r2SCAN gives MgNiSi (magnesium nickel silicide) in P4/nmm, No. 129 a magnetic moment of 0.00 μB/atom.
r2SCAN gives Os3Ir7Al11 intermetallic in R3m, No. 160 a magnetic moment of 0.00 μB/atom.
r2SCAN gives IrGa2 intermetallic in Fm-3m, No. 225 a magnetic moment of 0.00 μB/atom.
r2SCAN predicts that Y2BiN in Cmcm has a magnetic moment of 0.00 μB/atom.